First-principles data

PBEsol gives a (11-20) slab of TiAlN2 (P3m1) (7.9 Å film) a surface energy of 1.79 J m-2.

PBEsol gives a (001) slab of B1 RbF (11.2 Å film) a surface energy of 0.16 J m-2.

EAM (force field) predicts that a (11-20) slab of Ni2Cu5 (R-3m) (5.1 Å film) has a surface energy of 2.50 J m-2.

MACE-MPA-0 (machine-learned potential) predicts that a (010) slab of TeO2 (P212121) (7.4 Å film) has a surface energy of 0.31 J m-2.